According to rev-vdW-DF2, CH2C(C)CCHCHC adsorbed on Ru(0001) has a closest C(ads)–Ru(surf) contact of 1.97 Å and a length of the longest C-C bond within the adsorbed species of 1.50 Å.